DFT results

crystal  space group  system  method  remark  result
HfO2(001) (monoclinic, clean surface)  -  O atom (in C5H7O2; bonded to C, and to 2 Hf of the surface) of reacted acetylacetone (enol) (split into C5H7O2 (on Hf) and H (on O)), at a coverage of 0.95/nm²  r2SCAN on r2SCAN+rVV10 geometries  the surface is metastable, as it has a lower form; other products may be lower  Bader charge of O (ground state) -1.25 e; Bader charge of O (with the core hole, counting its charge) -0.76 e; adsorbate's gain of Bader electrons with the core hole (which overstates the charge transfer) 0.20
α-quartz silicon dioxide  P3221  arsenic–oxygen defect pair (As_Si–O_i), charge state -1  DFT-r2SCAN  -  Bader charge of O (one atom 0.9 Å from the defect's centre) -1.37 e; Bader charge of O (one atom 1.8 Å from the defect's centre) -1.27 e; Bader charge of O (mean over 2 atoms 2.0 Å from the defect's centre) -1.39 e; Bader charge of Si (one atom 2.1 Å from the defect's centre) 3.22 e; Bader charge of O (one atom 2.7 Å from the defect's centre) -1.41 e; Bader charge of Si (one atom 2.8 Å from the defect's centre) 3.23 e
corundum (aluminum oxide)  -  hafnium–hydrogen defect pair (Hf_Al–H_i), charge 0, atom: O with 3 Al at 1.85 to 1.94 Å and 1 Hf at 2.01 Å, 2.0 Å from the defect  DFT-r2SCAN  -  Bader charge of O (ground state) -1.55 e; change in the Bader charge of O (from the perfect crystal) 0.12 e